Calculations on SrLaMo2O8 (I-4) with r2SCAN+U yield an effective mass of electrons of 5.40 m_e.
With DFT-r2SCAN, we obtain for tetragonal NbVSi2As2 (P4mm, No. 99) a shortest Si–Si distance of 2.44 Å, a first-neighbor distance r(V–Si) of 2.55 Å, a first-neighbor distance r(V–As) of 2.62 Å, a first-neighbor distance r(Nb–Si) of 2.66 Å and a first-neighbor distance r(Nb–As) of 2.67 Å.
With DFT-HSE06, we obtain for monoclinic Ba2MgO3 (C2/c, No. 15) a theoretical bandgap energy of 5.08 eV.
Calculations on CuAu4Zn5 (P4/mmm) with DFT-r2SCAN yield a first-neighbor distance r(Cu–Zn) of 2.58 Å and a first-neighbor distance r(Au–Zn) of 2.71 Å.